With SCAN, we obtain for Al₄InGa₃N₈ [P4̄, #81] (remark: doubtful: it includes the strain energy of another functional's geometry) an energy of mixing from In5Ga3N8 and Al5Ga3N8 in the P-4 structure of 16.48 meV/atom.